r²SCAN run on rhombohedral perovskite lanthanum aluminum oxide, germanium hopping between interstitial positions, path: the lowest for long-range travel, charge 0 (remark: rough, as the host's stress is far from linear; depends on the cell's size; a rival form or path lies close; it may have changed its form; not checked against measurements) finished: migration energy at +1% strain under uniaxial stress along [100], most favorable orientation = 1.757 eV